Calculated properties

Zn2SiO4-V (Imma)
functional: HSE06
ΔH_f: -2.06 eV per atom
experiment: Zn2SiO4 (R-3): formation enthalpy -1636.7 kJ/mol (298 K)